Computed values

formula  system  functional  remark  number of contacts from film Zr to electrode O, normalized by interface area [per nm²]  smallest interatomic separation between film-side Zr and electrode-side O [angstrom]  ⟨d⟩ of Zr(film)–O(electrode) contacts [angstrom]  number of contacts from film Hf to electrode Ir, normalized by interface area [per nm²]  smallest interatomic separation between film-side Hf and electrode-side Ir [angstrom]  ⟨d⟩ of Hf(film)–Ir(electrode) contacts [angstrom]
a shorted capacitor of polar (Pca21) Hf0.5Zr0.5O2 (001) between O-ended IrO2(100) electrodes  8 cation planes thick, ordered alloy, rutile IrO2 strained to fit the film, abrupt single-domain model, polarization counted from cubic fluorite, with 1/2 O removed and 1/2 F added for each outermost cation at its top interface, polarized away from the top interface, at the interface that the polarization points toward  r2SCAN+rVV10  not checked against measurements; the film reconstructed here  6.3  2.04  2.21  6.3  2.67  3.23